Computed values

Within RPBE//rev-vdW-DF2, HCHO on the mixed cobalt/silicon-terminated CoSi (100) surface (remark: the same calculation in rev-vdW-DF2 missed its lab check on binding energies) is found to have a harmonic free energy of adsorption at 10 Pa (200 °C) of 0.47 eV, a harmonic free energy of adsorption at 10 Pa (300 °C) of 0.73 eV and a harmonic free energy of adsorption at 10 Pa (400 °C) of 0.98 eV.
An ordered monolayer of the phosphonic acid C12H11O3P (R-PO(OH)2 → RPO3H* + H*, R = biphenyl-4-yl, H* on a surface anion) on bare α-Al2O3(0001) (3.41 molecules per nm², 2 per cell) was studied in r2SCAN+rVV10 on rev-vdW-DF2 geometries (remark: not checked against measurements; protons moved, so the layer isn't quite the equation's product; includes a rearrangement of the surface), where its reaction energy per molecule (from the uncoated surface and the gas, negative if favourable) equals -4.31 eV.